We ran PBEsol+DMFT on CoNiW₂P₄ in P3̄m1, #164 (external pressure of 4.5 GPa) and found that its maximum long-time d-shell magnetic moment in the paramagnetic phase is 0.064 Bohr magnetons, its maximum equal-time d-shell moment is 1.300 Bohr magnetons and its quasiparticle mass enhancement factor m*/mb is 1.109.
We ran PBEsol on GaAlSe2 in I4/mcm (+0.5% biaxial strain in the (001) plane) and found that its cell volume per atom is 22 Å³ per atom.
We ran r2SCAN on Ba₃GeSe₄ in P4/mmm, #123 and found that its electron effective mass is 0.24 m_0.
We ran HSE06 on Ni₈CuAg in P4/m, #83 and found that its density of states N(E) averaged over approximately EF ± 0.2 eV is 0.294 states/eV per atom, its spin polarization ratio near the Fermi energy is -21.98 % and its largest local spin magnetic moment μ_spin is 0.899 Bohr magnetons.
We ran WC on In₃AlNSb₃ in P3m1, #156 and found that its cell volume per atom is 29 Å³ per atom.
We ran PBEsol on Zr₆Zn₇ in R3̄m, #166 and found that its min. optical phonon freq. at Γ (imag. as negative) is 80.37 cm⁻¹.
When In₆Al₃GaP₁₀ in Pm, #6 (ε_biax = -1.5% in the (100) plane) is calculated with PBEsol, the cell volume per atom is 23 Å³ per atom.
When NaFeAlH₆ in P312, #149 (ε_biax = +1.5% in the (0001) plane) is calculated with PBEsol, the energy difference ΔE with respect to the unstrained lattice is 1.896 meV atom⁻¹ and the average in-plane normal stress (+ tensile, − compressive) is 2.562 GPa.
We ran r²SCAN+rVV10 on Y₃Ni₄Ge₄ in Immm, #71 (remark: doubtful: it includes the strain energy of another functional's geometry) and found that its ΔEf is -0.8 eV per atom.
When Ta4RhFe3 in P4/mmm is calculated with PBEsol, the cell volume per atom is 14 Å³ per atom.
When BF₂ in P4₂/mnm, #136 is calculated with TM, the density of states N(E) averaged over approximately EF ± 0.2 eV is 0.575 states/eV per atom.
We ran HSE06 on Cu₂HgPbSe₂Te₂ in C2, #5 (-3% strain along the [001] axis, no transverse cell relaxation) and found that its density of states N(E) averaged over approximately EF ± 0.2 eV is 0.074 states/eV per atom.
We ran HSE12s on TaNbWMo in P4₂22, #93 and found that its computed band gap is 0.0 eV.
We ran LDA on Hf₂NbSi₂Ge in Cmmm, #65 (same cell size and shape as Hf₂VSi₂Ge) (remark: doubtful) and found that its density of states N(E) averaged over approximately EF ± 0.2 eV is 0.471 states/eV per atom.
When PtIrCu₂Al₂ in Fmm2, #42 is calculated with r²SCAN+SOC, the cell volume per atom is 14 Å³ per atom.
We ran LAK on MgZnSeTe in Pmm2, #25 and found that its ΔEf is -0.9 eV per atom.
We ran PBEsol on Pt₂CuSi in Fmmm, #69 and found that its density of states N(E) averaged over approximately EF ± 0.2 eV is 0.274 states/eV per atom.
We ran PET-OMat-S (machine-learned potential) on Ni2Mo2AgCu3 in P4mm and found that its shear modulus (VRH average) is 63.67 GPa, its VRH Young's modulus is 169.0 GPa, its elastic modulus C11 is 300.7 GPa, its elastic modulus C12 is 87.24 GPa, its elastic modulus C13 is 125.9 GPa and its elastic modulus C33 is 200.1 GPa.
We ran PBEsol on NbFe₂Al in P4/mmm, #123 and found that its elastic modulus C13 is 124.2 GPa, its elastic modulus C33 is 396.2 GPa, its elastic modulus C44 is 96.22 GPa, its VRH Poisson's ratio is 0.282, its longitudinal sound speed in the polycrystalline material is 6.863 km/s and its speed of sound (shear waves, polycrystal) is 3.784 km/s.
When AgAlS₂O₈ in C2/m, #12 is calculated with MACE-MPA-0 (machine-learned potential), the cell volume per atom is 13 Å³ per atom.
We ran BEEF-vdW on Ba₄Hf₃TiO₁₁ in P4mm, #99 (remark: doubtful: it includes the strain energy of another functional's geometry) and found that its ΔEf is -3.2 eV per atom.
When Na2IrF6 in P-31m (+1% biaxial strain in the (0001) plane, other dimensions held) is calculated with r²SCAN+rVV10, the computed band gap is 0.5 eV.
When Ba2LaTaO6 in P21/c (+4.5% shear strain between [001] and [010]) is calculated with HSE06, the computed band gap is 5.0 eV.
We ran HSEsol on GdAlH₆ in R3̄m, #166 and found that its largest local spin magnetic moment μ_spin is 6.864 Bohr magnetons.
When NaAgTlPO4 in I-4 is calculated with HLE17, the electron effective mass is 0.75 m_0.
We ran HSEsol+SOC on PtCuGaAl in F4̄3m, #216 and found that its density of states N(E) averaged over approximately EF ± 0.2 eV is 0.184 states/eV per atom and its average Fermi velocity is 12.93 10⁵ m/s.
We ran r²SCANh on Hf₂Pt₂S₃Se₅ in P3m1, #156 (uniaxial strain ∥ [11̄00]: +2%) and found that its computed band gap is 1.0 eV.
We ran PBEsol+DMFT on TiAl2 in I41/amd (at 10 GPa) and found that its computed band gap is 0.0 eV.
We ran PBEsol on La4Ga2O in I4/mmm and found that its K0 is 61 GPa.
We ran rVV10 on C₂₆H₁₆Te₂ in P2/c, #13 and found that its min. optical phonon freq. at Γ (imag. as negative) is 14.54 cm⁻¹.
When MnNi₈Cu₂ in C2/m, #12 is calculated with r2SCAN, the density of states N(E) averaged over approximately EF ± 0.4 eV is 0.876 states/eV per atom, the spin polarization ratio near the Fermi energy is -60.48 % and the largest local spin magnetic moment μ_spin is 3.588 Bohr magnetons.
When MgHg₂ZnS₄ in R3m, #160 is calculated with PET-OMat-S (machine-learned potential), the elastic modulus C44 is 17.63 GPa, the VRH Poisson's ratio is 0.338, the longitudinal sound speed in the polycrystalline material is 3.907 km/s, the speed of sound (shear waves, polycrystal) is 1.933 km/s and the Debye temperature from elastic wave velocities is 223.3 K.